First-principles data

The Ru_C defect in zinc-blende SiC (neutral charge state, defect density 1×10²⁰ cm⁻³) was studied in PBEsol (partly with r²SCAN force constants) + T-matrix and Boltzmann transport (remark: the same calculation in r2SCAN missed its lab check; may not be converged in the phonon mesh; from a small supercell, whose images affect the defect strongly), where its phonon thermal conductivity degradation (T = 300 K) equals 62 % and its additional thermal resistivity at 300 K equals 3.4 m K/kW.